Calculated properties

When SiO2 in Ima2 (-3.6% biaxial strain in the (001) plane, other dimensions held) is calculated with Tersoff (force field), the strain energy Es is 25.28 meV atom⁻¹ and the average in-plane stress (σxx + σyy)/2 (tensile > 0) is -6.321 GPa.